Simulation summary

DFT-r2SCAN predicts that Mn3Pd4In in I4/mmm, No. 139 (remark: not the ground state) has a density of states N(E) averaged over approximately E_F ± 0.2 eV of 0.338 states/eV per atom, a spin polarization around the Fermi energy of -19.02 % and a maximum spin magnetic moment on a single atom of 4.150 Bohr magnetons.
optB88-vdW gives CaPd4In2Sn in R-3m a density of states N(E) averaged over approximately E_F ± 0.2 eV of 0.336 states/eV per atom.
DFT-HSE06 gives Na3Zn in Fm-3m, No. 225 a density of states N(E) averaged over approximately E_F ± 0.2 eV of 0.381 states/eV per atom and an avg. Fermi velocity v_F of 9.334 10⁵ m/s.
rev-vdW-DF2 predicts that MnFeS2 in P-4m2, No. 115 (remark: doubtful) has a density of states N(E) averaged over approximately E_F ± 0.2 eV of 0.665 states/eV per atom, an avg. Fermi velocity v_F of 1.557 10⁵ m/s, a spin polarization around the Fermi energy of -15.26 %, a maximum spin magnetic moment on a single atom of 2.553 Bohr magnetons, an E_MCA (positive: easy axis, negative: easy plane) of -0.010 meV per atom and a magnetocrystalline anisotropy energy density (positive for an easy axis) of -0.095 MJ/m³.
DFT-r2SCAN gives MgTaRu2 in Fm-3m, No. 225 a density of states N(E) averaged over approximately E_F ± 0.2 eV of 0.716 states/eV per atom, an avg. Fermi velocity v_F of 4.247 10⁵ m/s, a shear modulus (VRH average) of 97.20 GPa, a polycrystalline Young's modulus (Hill) of 253.4 GPa, a c11 of 350.8 GPa and a c12 of 147.1 GPa.
HSEsol gives Sc3In in Pm-3m, No. 221 a density of states N(E) averaged over approximately E_F ± 0.2 eV of 1.382 states/eV per atom, an avg. Fermi velocity v_F of 2.678 10⁵ m/s, a shear modulus (VRH average) of 29.54 GPa, a polycrystalline Young's modulus (Hill) of 77.61 GPa, a c11 of 93.45 GPa and a c12 of 57.29 GPa.
v2-sregTM gives Ni5AlAs in P4/mmm a density of states N(E) averaged over approximately E_F ± 0.2 eV of 0.197 states/eV per atom.
DFT (LDA) predicts that ordered Zr0.5Ti1.5Ge in Fmm2, No. 42 has a density of states N(E) averaged over approximately E_F ± 0.2 eV of 0.615 states/eV per atom.